| compound | space group | method | result |
|---|---|---|---|
| HoMnSi | No. 62 | r2SCAN | mean Bader charge (Ho) 1.46 e; mean Bader charge (Mn) 0.15 e; mean Bader charge (Si) -1.61 e |
| K3EuSi3O8(OH)2 | Pnma | r2SCAN | mean Bader charge (K) 0.88 e; mean Bader charge (Eu) 2.19 e; mean Bader charge (H) 0.63 e; mean Bader charge (Si) 3.31 e; mean Bader charge (O) -1.60 e |